Calculated properties

At the MACE-MPA-0 (machine-learned potential) level, Sr2ZrSnO6 (#123) shows an atomic volume of 14 Å³/atom.

At the PBE+D3(BJ) level, CdTeMoO6 (P-421m) (+2% biaxial strain in the (001) plane, other dimensions held) (remark: without LO-TO splitting) shows a top zone-centre optical mode of 941 cm⁻¹.